Computed values

With PBEsol + Boltzmann transport, we obtain for NiAs-type NiBi (P6_3/mmc) (remark: the same calculation in r2SCAN missed its lab check) an electron mean free path at 295 K, as ρλ over the phonon-limited resistivity (along a) of 9.43 nm, an electron mean free path at 295 K, as ρλ over the phonon-limited resistivity (along c) of 8.97 nm, a current-weighted electron mean free path at 295 K (along a) of 10.3 nm and a current-weighted electron mean free path at 295 K (along c) of 10.5 nm. With r2SCAN + Boltzmann transport, we obtain for MgAl2 (I4_1/amd) (remark: this method missed its lab check) an electron mean free path at 295 K, as ρλ over the phonon-limited resistivity (along a) of 13.6 nm, an electron mean free path at 295 K, as ρλ over the phonon-limited resistivity (along c) of 12.9 nm, a current-weighted electron mean free path at 295 K (along a) of 14.3 nm and a current-weighted electron mean free path at 295 K (along c) of 13.9 nm.